1. 2H-BN drift region with a thickness of 20 µm and a doping level of 4 × 10¹⁵ cm⁻³: VASP (PBE) VBD 7480 V, peak breakdown field 4.82 MV/cm, Eth for impact ionization by holes 7.24 eV